{"formula": "amorphous InGaZnO₄ (a-InGaZnO₄)", "case": "O atom (of a hydroxyl; neighbours Ga at 1.90 Å (which has 4 O), In at 2.17 Å (5 O); H at 0.981 Å; 0.98 Å from the defect) at interstitial H (charge +1; as a hydroxyl; nearest metals Ga at 2.5 Å, Ga at 2.6 Å, In at 2.6 Å, Ga at 2.9 Å and Zn at 3.1 Å), spectral broadening 1 eV, measured ZnO peak used as the energy calibration standard", "xc": "LAK with a full core hole on r2SCAN geometries", "remark": "not checked against measurements; a learned potential made the glass", "absorption cross-section at the only O K-edge peak [Mb]": 1.30}
{"formula": "a-InGaZnO (In:Ga:Zn = 3:1:1)", "case": "O atom (neighbours In at 2.24 Å (which has 6 O), In at 2.28 Å (5 O), In at 2.32 Å (6 O), Zn at 2.32 Å (5 O), In at 2.38 Å (6 O)), defect-free quenched configuration #3, spectral broadening 1 eV, measured ZnO peak used as the energy calibration standard", "xc": "r2SCAN with half a core hole", "remark": "not checked against measurements; a learned potential made the glass", "O K-edge XAS peak cross-section (1st of 2 peaks) [Mb]": 1.10, "O K-edge XAS peak cross-section (peak 2 of 2) [Mb]": 1.12}
{"formula": "a-InGaZnO (In:Ga:Zn = 1:2:1)", "case": "O atom (neighbours Ga at 1.86 Å (which has 4 O), In at 2.13 Å (5 O), In at 2.23 Å (5 O), In at 2.31 Å (6 O); 2.62 Å from the defect) at an O vacancy (charge +2; the missing O was bonded to 1 In and 2 Ga; nearest metals Ga at 2.0 Å, In at 2.4 Å, Ga at 2.6 Å, Zn at 2.6 Å and In at 3.2 Å), spectral broadening 1 eV, measured ZnO peak used as the energy calibration standard", "xc": "LAK with a full core hole on r2SCAN geometries", "remark": "not checked against measurements; a learned potential made the glass; includes a lasting rearrangement of the glass", "O K-edge XAS peak cross-section (1st of 2 peaks) [Mb]": 0.95, "O K-edge XAS peak cross-section (peak 2 of 2) [Mb]": 0.84}
{"formula": "amorphous indium gallium oxide with an atomic In:Ga ratio of 3:1", "case": "O atom (neighbours In at 2.13 Å (which has 5 O), In at 2.16 Å (6 O), In at 2.22 Å (5 O), In at 2.31 Å (6 O)), defect-free quenched configuration #3, spectral broadening 1 eV, measured ZnO peak used as the energy calibration standard", "xc": "r2SCAN with a full core hole", "remark": "not checked against measurements; a learned potential made the glass", "O K-edge XAS peak cross-section (1st of 4 peaks) [Mb]": 1.48, "O K-edge XAS peak cross-section (peak 2 of 4) [Mb]": 0.50, "O K-edge NEXAFS cross section at the 3rd of 4 maxima [Mb]": 0.66, "oxygen K-edge X-ray absorption cross section at peak 4 of 4 [Mb]": 0.38}
{"formula": "amorphous indium gallium oxide with an atomic In:Ga ratio of 1:1", "case": "O atom (neighbours Ga at 1.80 Å (which has 4 O), In at 2.14 Å (6 O), In at 2.22 Å (6 O)), defect-free quenched configuration #4, spectral broadening 1 eV, measured ZnO peak used as the energy calibration standard", "xc": "r2SCAN with half a core hole", "remark": "not checked against measurements; a learned potential made the glass", "O K-edge XAS peak cross-section (1st of 4 peaks) [Mb]": 0.96, "O K-edge XAS peak cross-section (peak 2 of 4) [Mb]": 0.96, "O K-edge NEXAFS cross section at the 3rd of 4 maxima [Mb]": 0.84, "oxygen K-edge X-ray absorption cross section at peak 4 of 4 [Mb]": 0.50}
{"formula": "a-InGaZnO (In:Ga:Zn = 2:1:1)", "case": "O atom (neighbours In at 2.15 Å (which has 5 O), In at 2.17 Å (6 O), In at 2.18 Å (6 O), In at 2.45 Å (6 O)), defect-free quenched configuration #4, spectral broadening 1 eV, measured ZnO peak used as the energy calibration standard", "xc": "r2SCAN with half a core hole", "remark": "not checked against measurements; a learned potential made the glass", "O K-edge XAS peak cross-section (1st of 3 peaks) [Mb]": 1.09, "O K-edge XAS peak cross-section (peak 2 of 3) [Mb]": 1.02, "O K-edge NEXAFS cross section at the 3rd of 3 maxima [Mb]": 0.48}